Calculated properties

With r²SCAN, we obtain for a neutral vacant Cu site in LiCu₃MnSe₄ in P4̄3m (36-atom host supercell, chemical potentials taken from the elemental phases) a defect formation energy of 1.0 eV.